Simulation summary

Crystal & Method & Remark & ΔE$_{rxn}$ (species adsorbed separately) [eV] \\
\hline
CH$_{2}$C(CH)N* → CH$_{2}$CN* + CH* on the Al/Cu-terminated η2-CuAl(001) surface, indexed with b < c < a & rev-vdW-DF2 & not checked against measurements; the surface itself rearranges & -0.06 \\